First-principles data

DFT-r2SCAN run on TiMnAu4 [P4/mmm, tetragonal] finished: interband ε2 (0.5 eV) = 30, interband ε2 (0.75 eV) = 31, interband ε2 (1 eV) = 35, interband ε2 (1.25 eV) = 23, interband ε2 (1.5 eV) = 24, interband ε2 (2 eV) = 15
DFT-r2SCAN run on La6Mg2N [Fm-3m, cubic] finished: interband ε2 (0.5 eV) = 72, interband ε2 (0.75 eV) = 48, interband ε2 (1 eV) = 33, interband ε2 (1.25 eV) = 24, interband ε2 (1.5 eV) = 24, interband ε2 (2 eV) = 14